First-principles data

| Compound | Space group | Case | Method | Electron effective mass [m_e] |
|---|---|---|---|---|
| monoclinic Pt2SnGeO2 | Pc | superlattice with 1/1 periodicity | r2SCAN | 0.29 |